Computed values

We ran r2SCAN+rVV10 on Co3AgCu2 (P3m1) and found that its net moment is 0.91 μB/atom. We ran r²SCAN on orthorhombic Fe₂AlGe (Fmm2) (collinear AFM, moments changing sign from one (001) plane to the next) (remark: doubtful) and found that its net moment is 0.07 μB/atom. When hexagonal TiCr₂AlC₂ (P6₃/mmc) (shear strain of +2.25% between the [112̄0] and [0001] directions) is calculated with HSE06, the net moment is 0.73 μB/atom. We ran HISS on triclinic MnAu₂Ag₆ (P1̄) (uniaxial ε_[100] = +2%, ε⊥ = 0) and found that its net moment is 0.52 μB/atom.